[a hydrogen-like model (on r²SCAN+rVV10's band mass)] MgCdZn₂Se₄ (space group No. 121), Li interstitial (Liᵢ) (remark: a hydrogen-like estimate): defect's donor level, below the conduction-band bottom = 0.03 eV, defect's deepest level, from the nearer band edge = 0.03 eV